Simulation summary

[HSE06 hybrid DFT] Cs2BiF6 (space group Fm-3m), (111) surface, 16.1 Å film: work function Φ = 5.86 eV
[DFT (PBEsol)] LaScPt2Ge2 (space group P-3m1), (10-10) surface, 15.1 Å film: work function Φ = 4.71 eV
[optPBE-vdW] Cu3 Ni2 Pt1(11-20) surface (space group #156), 7.8 Å thin film: work function Φ = 4.86 eV
[WC] Ti3AlO (space group Cmcm), (110) surface, 11.6 Å film: work function Φ = 2.94 eV
[DFT (PBEsol)] Ge2 Ni2 Np1(1 0 0) surface (space group #139), 4.0 Å thin film (remark: not the ground state): work function Φ = 4.29 eV
[BEEF-vdW] Au4 Ga1 Hf1, slab cut parallel to the (100) plane, thickness ≈ 7 Å, indexed as {110} in the underlying tetragonal cell, Ag substituted for the outermost Au: work function Φ = 4.74 eV
[r2SCAN meta-GGA] Ti3TaCoAl5 (space group P4mm), (110) surface, 5.9 Å film (remark: doubtful: the cells may be in different spin or electronic states, so their differences needn't come from the stated change): work function Φ = 4.20 eV
[DFT (PBEsol)] Lu1 Pb2(1 1 0) surface (space group #139), 10.9 Å thin film: work function Φ = 3.81 eV
[MS-PBEl] Ag1 Hf1 Ta1(1 1 0) surface (space group #129), 14.4 Å thin film: work function Φ = 4.31 eV
[r2SCAN meta-GGA] Ga4 Sc1 Ta2(1 0 1) surface (space group #139), 4.2 Å thin film: work function Φ = 4.66 eV
[vdW-DF3-opt2] Ba1 Cu2 Si1(1 0 0) surface (space group #59), 12.5 Å thin film: work function Φ = 3.25 eV
[r²SCAN+rVV10] MgHf2Ir3 (space group P4/mmm), (110) surface, 8.9 Å film: work function Φ = 4.52 eV